Hf3Si (310) (P4_2/n) / r2SCAN / work function 3.6 eV
Ruddlesden-Popper F7K3Mn2 / r²SCAN+U+rVV10 / shear modulus 26 GPa / Young's modulus 67 GPa
hexagonal Li2O2 (10-10) (P6_3/mmc) / r2SCAN / ionization energy 3.6 eV
trirutile-type F6Li2Ti / r²SCAN+rVV10 / formation energy -3.5 eV/atom
ScNi6Zn6 (Immm), (010) surface / RPBE / adsorption energy of H by RPBE -0.54 eV / adsorption energy of S by RPBE -1.68 eV / adsorption energy of H less that of S by RPBE 1.14 eV
Ag4K2S3 (C2/m) / r²SCANh / formation energy -0.6 eV/atom
HoTiGe (P4/nmm), (001) surface / r2SCAN / surface energy 0.8 J/m2
HfFe31Pd32 (I4/mmm) / r2SCAN / bulk modulus 177 GPa